r2SCAN+rVV10//rev-vdW-DF2 gives the reaction 5 MoCl4(g) + 29/3 SiH3CH3(g) → Mo5Si3(s) + 20/3 SiHCl3(g) + 67/6 H2(g) + 29/3 CH3(g) (remark: this method missed its lab check, putting depositions too far uphill) an E_elec(products) − E_elec(reactants) of 3.59 eV, a Gibbs free energy change at 200 °C for gaseous reactants and products each at 1 bar of -4.51 eV, a Gibbs free energy change at 300 °C for gaseous reactants and products each at 1 bar of -5.92 eV and a Gibbs free energy change at 400 °C for gaseous reactants and products each at 1 bar of -7.35 eV.
harmonic transition-state theory on RPBE//rev-vdW-DF2 predicts that the reaction RuCp2* → Ru(cyclo[CCHCHCHCH])(Cp)* + H* on Ru(10-15) precovered with 11.8 H per nm² (1.69 nm² cell) (remark: may be too fast, as any rise to the separated fragments isn't counted) has a common logarithm of the reaction probability per surface collision from the gas phase at 300 °C, layer blocking not included of -13.6.